crystal  case  method  remark  C_Q(¹¹⁵In) [MHz]
amorphous In-Ga-Zn-O (In:Ga:Zn = 3:2:1)  In atom (bonded to 6 O at 2.09 to 2.36 Å), defect-free, melt-quenched sample 4  r2SCAN with semicore states  such values missed their lab check, which had only other elements; a learned potential made the glass  339